Simulation summary

PET-MAD run on orthorhombic Mo1 Ni1 P1 [Pnma], (210) slab finished: transition-state energy for splitting CO by a learned potential, which relaxed the structures = 1.25 eV, adsorption energy of whole CO by a learned potential, which relaxed the structures = -1.73 eV, energy of CO's fragments side by side by a learned potential, which relaxed the structures = 0.14 eV